Within r2SCAN+rVV10, amorphous Hf68Si32 oxynitride with 22% N (remark: a learned potential made the glass) is found to have a density of 7.509 g/cc, an elastic modulus of 132 GPa, an average cation coordination number of 5.40, a mean bond distance of 2.005 Å and an energy of formation of -2.99 eV/atom.
amorphous Hf$_{0.6}$La$_{0.3}$Si$_{0.1}$O$_{1.85}$ was studied in r2SCAN with HSE06's shift (remark: a learned potential made the glass), where its calculated Tauc bandgap E$_g$ equals 5.66 eV and its optical constant n at 633 nm equals 2.013.
Within r2SCAN with HSE06's shift, amorphous Sb22Ge10Sn10Se58 (remark: a learned potential made the glass; this method failed a lab check: Tauc gap, between like materials) is found to have a calculated Tauc bandgap E$_g$ of 1.29 eV.
Within r2SCAN with HSE06's shift, amorphous Ta$_{0.37}$Hf$_{0.35}$Al$_{0.28}$O$_{2.04}$ (remark: a learned potential made the glass) is found to have a calculated Tauc bandgap E$_g$ of 4.89 eV and an optical constant n at 633 nm of 2.022.
Within r2SCAN+rVV10, amorphous Se$_{0.56}$Ge$_{0.31}$Sb$_{0.13}$ (remark: a learned potential made the glass) is found to have a density of 4.759 g/cc, an elastic modulus of 22.8 GPa, an average atomic coordination of 2.76, a mean bond distance of 2.492 Å and an energy of formation of -0.160 eV/atom.
Within r2SCAN+rVV10, amorphous La$_{0.57}$Ti$_{0.28}$Al$_{0.15}$O$_{1.64}$ (remark: a learned potential made the glass) is found to have a density of 5.378 g/cc, an elastic modulus of 91.2 GPa, an average cation coordination number of 6.21, a mean bond distance of 2.287 Å and an energy of formation of -3.59 eV/atom.
amorphous In$_{0.56}$Mg$_{0.21}$Ga$_{0.16}$Sn$_{0.07}$O$_{1.43}$ was studied in r2SCAN+rVV10 (remark: a learned potential made the glass), where its density equals 6.058 g/cc, its elastic modulus equals 120 GPa, its average cation coordination number equals 5.41, its mean bond distance equals 2.097 Å and its energy of formation equals -2.02 eV/atom.
Within r2SCAN with HSE06's shift, amorphous As43Sb10Te30Se17 (remark: a learned potential made the glass) is found to have an optical constant n at 1550 nm of 4.332.
amorphous silicon oxynitride (SiO$_{0.494}$N$_{1.004}$) was studied in r2SCAN with HSE06's shift (remark: a learned potential made the glass), where its calculated Tauc bandgap E$_g$ equals 5.00 eV and its optical constant n at 633 nm equals 1.864.
Within r2SCAN, amorphous Al$_{0.5}$Mg$_{0.5}$O$_{1.25}$ (remark: a learned potential made the glass) is found to have a static dielectric constant of 8.99.
amorphous germanium-arsenic-selenium-sulfur (31 at.% Ge, 22 at.% As, 21 at.% Se and 26 at.% S) was studied in r2SCAN with HSE06's shift (remark: a learned potential made the glass), where its optical constant n at 1550 nm equals 2.908.
Within r2SCAN, amorphous Ti$_{0.53}$Ta$_{0.47}$O$_{2.23}$ (remark: a learned potential made the glass) is found to have a static dielectric constant of 21.9.
Within r2SCAN, amorphous Ti$_{0.61}$Hf$_{0.26}$Nb$_{0.13}$O$_{2.06}$ (remark: a learned potential made the glass) is found to have a static dielectric constant of 23.8.
Within r2SCAN with HSE06's shift, amorphous silicon boron oxynitride (Si$_{0.78}$B$_{0.22}$O$_{0.887}$N$_{0.669}$) (remark: a learned potential made the glass) is found to have a calculated Tauc bandgap E$_g$ of 5.07 eV and an optical constant n at 633 nm of 1.692.
amorphous Al-Zn-Sn-O (cation ratio Al:Zn:Sn = 40:39:21) was studied in r2SCAN (remark: a learned potential made the glass), where its static dielectric constant equals 12.6.
Within r2SCAN, amorphous Al$_{0.51}$Ba$_{0.39}$Hf$_{0.1}$O$_{1.35}$ (remark: a learned potential made the glass) is found to have a static dielectric constant of 11.8.